Computed values

gaseous BeH2⁺, doublet, in loosely held pieces, cation of: beryllium dihydride by ωB97X-D3(BJ) -> minimum interatomic separation between Be and H 1.894 angstrom, angle subtended at Be by two H atoms 23 deg